According to HSE06 hybrid DFT, ordered Ta<sub>0.8</sub>Nb<sub>0.2</sub>Ir (P4/mmm) has a mean density of states in a window of roughly ±0.2 eV centred on E<sub>F</sub> of 0.621 states/eV per atom.

At the r2SCAN meta-GGA level, the Ta<sub>3</sub>W<sub>2</sub>Mo (110) surface (P4/mmm) (6.8 Å thick film) shows a calculated E<sub>gap</sub> of 0.00 eV.

At the r²SCAN+rVV10 level, Br replacing S (Br<sub>S</sub>) (site 6 of 8) in HfSn<sub>2</sub>PtS<sub>8</sub> (P3m1) (site fraction 1/24) (remark: doubtful: the moment doesn't fit the electron count, so bands are partly filled on this k-mesh) shows a net magnetic moment of the simulation cell (spin only) of 0.604 μ_B and a highest spin moment of any atom of 0.055 μ_B.

At the HSE06 hybrid DFT level, a film, in (101) orientation, of Ta<sub>3</sub>WRu<sub>2</sub> (~9 Å thick ({310} of the parent cubic lattice), outermost Ru replaced by Co) (remark: doubtful) shows a workfunction of 4.53 eV.

At the DFT-LDA level, a neutral Nb-on-Hf antisite in Hf2NbC3 (P-3m1) (24-atom cell) shows a mean density of states in a window of roughly ±0.4 eV centred on E<sub>F</sub> of 0.268 states/eV per atom.

According to N12-SX, the Cs<sub>2</sub>MgCl<sub>4</sub> (001) surface (I4/mmm) (8.4 Å thick film) has a VBM depth below vacuum of 6.45 eV.

According to r2SCAN meta-GGA, SrTlO2Br (P21/m) (remark: doubtful) has a directional harmonic mean hole mass ⟨1/m<sub>h</sub>*⟩⁻¹ of 3.457 m_0.

At the SevenNet-l3i5 (machine-learned potential) level, La<sub>2</sub>Y<sub>2</sub>BiSb (Imma) shows a mean atomic volume of 31.7 A^3/atom.

According to MACE-MPA-0 (machine-learned potential), Ti3VRh4 (I4/mmm) has a mean atomic volume of 14.6 A^3/atom.

At the HSE06+D3 level, In2Al5GaTe2Se2S4 (Cm) shows a mean Te–neighbor distance (3 nearest neighbors) of 2.685 Å and a mean Se–neighbor distance (3 nearest neighbors) of 2.505 Å.

At the r²SCAN+SOC level, the AgCu<sub>6</sub> (11-20) surface (R-3) (3.4 Å thick film) shows a workfunction of 4.61 eV.

At the r2SCAN meta-GGA level, a neutral As vacancy (site 1 of 2) in Ga5NAs4 (Imm2) (30-atom cell) shows a mean density of states in a window of roughly ±0.4 eV centred on E<sub>F</sub> of 0.159 states/eV per atom.

At the TM level, the NbRh (101) surface (P4/mmm) (4.6 Å thick film) (remark: doubtful: it includes the strain energy of another functional's geometry) shows a surface energy γ of 2.56 J/m^2.

According to DFT (PBEsol), the neutral S vacancy (V<sub>S</sub>) (2-fold site) in Tl<sub>2</sub>Sn<sub>2</sub>S<sub>3</sub> (C2/c) (vs. pure elements, 28 atoms/cell) has an E<sub>f</sub> of 1.96 eV.

At the DFT (PBEsol) level, Ta substituting for Lu in Lu2Sn2O7 (Fd-3m) (1 in 8) shows a calculated largest E<sub>g</sub> near the Fermi energy of 1.706 eV and a calculated HOMO-LUMO gap of 1.706 eV.

At the r2SCAN meta-GGA level, Ti<sub>6</sub>Zn<sub>5</sub>CoN<sub>2</sub> (Imma) (dopants far apart) shows a mean density of states in a window of roughly ±0.4 eV centred on E<sub>F</sub> of 0.708 states/eV per atom and an energy change ΔE on forming the pair from isolated defects of -0.059 eV.

According to DFT-LDA, TiRu<sub>2</sub>NiAlSi (I4mm) has a mean density of states in a window of roughly ±0.4 eV centred on E<sub>F</sub> of 0.467 states/eV per atom.

According to HSE06 hybrid DFT, S substituting for O (site 4 of 11) in Bi4Ta2O11 (P-1) (1 in 22) has a unit-cell edge length a of 6.815 Å, a b-axis lattice constant of 7.689 Å, a lattice parameter c of 9.923 Å, a mean shortest interatomic distance from the doping site of 2.457 Å and a relative change in volume per atom of 2.405 %.

At the r2SCAN meta-GGA level, Cd substituting for Li in Li2O (Fm-3m) (2.5% Cd) shows a net magnetic moment of the simulation cell (spin only) of 1 μ_B and a highest spin moment of any atom of 0.121 μ_B.

At the HSE12s level, Pt replacing Ir (Pt<sub>Ir</sub>) in Sr<sub>2</sub>IrCoSi<sub>2</sub> (P-4m2) (site fraction 1/4) shows a mean density of states in a window of roughly ±0.4 eV centred on E<sub>F</sub> of 0.385 states/eV per atom.

According to r²SCAN+rVV10, the (100) surface of CoPt3 (I4/mmm) (3.8 Å film) has a net spin moment of 0.82 μ_B/atom.

According to HSEsol, Li2PdBr6 (P-31m) has a calculated direct band gap of 2.278 eV.

According to HSE06 hybrid DFT, the (10-11) surface of Fe3Ga2 (R-3m) (13.5 Å film) (remark: doubtful) has a workfunction of 4.13 eV.

According to HSE06 hybrid DFT, the Ba<sub>2</sub>LaRh (101) surface (P4/nmm) (8.0 Å thick film) has a calculated E<sub>gap</sub> of 0.00 eV.

According to r2SCAN meta-GGA, Co substituting for Si (site 1 of 3) in Nb5Si3 (Fmmm) (1 in 12) has a mean density of states in a window of roughly ±0.4 eV centred on E<sub>F</sub> of 0.453 states/eV per atom.

At the SG4 level, a neutral Au interstitial in La3Au3Zn8 (P-1) (28-atom cell) shows a mean density of states in a window of roughly ±0.4 eV centred on E<sub>F</sub> of 0.501 states/eV per atom.

At the r2SCAN meta-GGA level, V substituting for Cr (site 1 of 2) in Cr3C2 (Cmcm) (1 in 18) shows a substitution energy E<sub>sub</sub> of -0.91 eV.

At the r2SCAN meta-GGA level, the neutral Bi vacancy (V<sub>Bi</sub>) in Ba<sub>3</sub>ScBi<sub>2</sub>O<sub>9</sub> (P-3m1) (30-atom host supercell) shows a mean density of states in a window of roughly ±0.4 eV centred on E<sub>F</sub> of 0.646 states/eV per atom.

According to WC, the Y<sub>4</sub>Zn<sub>3</sub>Sn (10-10) surface (R-3m) (7.3 Å thick film) has a mean density of states in a window of roughly ±0.2 eV centred on E<sub>F</sub> of 0.934 states/eV per atom.

According to HSE06 hybrid DFT, Co2Ag3Al3 (Cm) has a mean density of states in a window of roughly ±0.2 eV centred on E<sub>F</sub> of 0.224 states/eV per atom, a spin polarization near E<sub>F</sub> of -5.63 % and a highest spin moment of any atom of 1.901 μ_B.

According to DFT-LDA, Sc<sub>4</sub>Mo<sub>4</sub>B<sub>3</sub>C<sub>3</sub> (P-1) has a mean density of states in a window of roughly ±0.4 eV centred on E<sub>F</sub> of 0.497 states/eV per atom.

At the DD-PBE0 level, Be replacing Mg (Be<sub>Mg</sub>) in Mg<sub>2</sub>Cd<sub>3</sub>STe<sub>4</sub> (Cm) (site fraction 1/6) shows a calculated largest E<sub>g</sub> near the Fermi energy of 1.722 eV and a calculated HOMO-LUMO gap of 1.722 eV.